Calculations on a surface Hf atom (bonded to 4 F and 4 O; 2.2 Å below the adsorbate-free surface's top heavy atom; one of 2 alike) beside reacted HfI4 (split into HfI3 (on F) and I (on Hf)) on fluorinated monoclinic HfO2(-111) surface (18.3 F/nm²) (at a coverage of 0.76/nm²) with r2SCAN+rVV10 (remark: the surface is metastable, as it has a lower form; other products may be lower) yield a minimum Hf–F bond length of 1.90 angstrom, a Hf-F bond length (max) of 2.24 angstrom, a minimum Hf–O bond length of 2.11 angstrom and a Hf-O bond length (max) of 2.30 angstrom.